Calculated properties

## wurtzite Al0.83Sc0.17N with Lu on 16.7% of the cation sites, stress-free, one quasi-random Al32Sc8Lu8N48 cell, lowest unconstrained path found for polarization reversal in 48 formula units
HSE06 on r2SCAN+rVV10 geometries results
theoretical bandgap (at the transition state): 3.9 eV

## 5-ML WS$_{2}$ with AbA/BaB/AcA/BaB/AbA interlayer registry, sites lettered from the bottom, anions in capitals
HSE06 on r2SCAN+rVV10 geometries results
remark: not checked against measurements
theoretical bandgap: 1.7 eV